crystal  symmetry  method  magnetic moment [μB per atom]
neptunium hexaboride  P4/mmm  HSE06  0.00
Ta-W-Co compound TaW6Co  P4/mmm  PBEsol  0.20